First-principles data

| Compound | Space group | System | Theory | Result | expt. |
|---|---|---|---|---|---|
| B1 NaH | - | - | GGA-PBEsol | average high-frequency dielectric constant 3.245; static refractive index n(0) averaged over directions 1.801; optical anisotropy Δn (n_e − n_o) 0.000 | refractive index = 1.47 (B1, at 589 nm) |
| (0 1 0) ordered Si0.5Ge0.5 surface | Imm2 | 6.5 Å film, hydrogen-capped | GGA-PBE | E_vac − E_CBM 3.75 eV | - |